{"compound": "La2Ni4GaP3", "space_group": "P-4m2", "method": "DFT-r2SCAN", "colour CIELAB (L*)": 71, "colour CIELAB (a*)": -5, "colour CIELAB (b*)": 2, "colour CIELAB (C*)": 5}
{"compound": "cubic InSn2Bi", "space_group": "Fm-3m", "method": "r2SCAN+rVV10", "colour CIELAB (L*)": 91, "colour CIELAB (a*)": 1, "colour CIELAB (b*)": -5, "colour CIELAB (C*)": 5}
{"compound": "tetragonal MnCu2Al3", "space_group": "P4/mmm", "method": "DFT-r2SCAN", "colour CIELAB (L*)": 82, "colour CIELAB (a*)": 0.00, "colour CIELAB (b*)": -1, "colour CIELAB (C*)": 1}
{"compound": "monoclinic Sr2Ag3Au2", "space_group": "C2/m", "method": "DFT-r2SCAN", "colour CIELAB (L*)": 84, "colour CIELAB (a*)": -1, "colour CIELAB (b*)": 6, "colour CIELAB (C*)": 7}